DFT results

compound; space group; case; theory; remark; result
Lu1 N2 V1; P63/mmc; -; PBEsol; -; volume per atom 10.4 Å³/atom
Cs1 Nb1 Se4 Tl2; I-42m; -; PBEsol; doubtful; CBM effective mass 0.99 m_0
WSSe; Pm; +0.75% uniaxial strain along [001]; r2SCAN+D3(BJ); -; m_h* (harmonic average over directions) 0.758 m_0
Ge1 Mn4 Si3 Sr2; Amm2; external pressure of 6 GPa; PBEsol; -; "DOS near E_F (about ±0.2 eV) 0.621 states/eV per atom; near-E_F spin polarization -29.40 %; largest atomic spin magnetic moment 1.907 μB"
C6H6In2I2Se4; P-1; external pressure of 1 GPa; r2SCAN+D4; doubtful; m_h* (harmonic average over directions) 3.236 m_0
Cr1 Pt2 Zn1; P4/mmm; -; HSE06; -; calculated bandgap 0.00 eV
Nb3 S7 Te1 W1; Pm; -; LDA; -; DOS near E_F (about ±0.4 eV) 0.612 states/eV per atom
Cu3 Mo1 S4; P-43m; at the lattice parameters of MoCu3Se4; PET-OMat-S (machine-learned potential); -; bulk modulus B 24 GPa
Bi1 Mn2 Sb1; R-3m; -; LDA; -; total magnetic moment per atom 1.89 μB/atom
Ag1 F6 Ga1 Sn1; P3; (0001) plane strained biaxially by +0.75%; rev-vdW-DF2; -; "ΔE vs. the undeformed cell 0.235 meV per atom; mean biaxial stress (tension positive) 0.704 GPa"
Se2 Ti1; P63/mmc; -; TM; doubtful: it includes the strain energy of another functional's geometry; total energy relative to the octahedrally coordinated 1T polytype 126.2 meV per atom
Hf2 S4 Se2 Ti1; Cm; (001) plane strained biaxially by -0.5%; rev-vdW-DF2; -; volume per atom 21.8 Å³/atom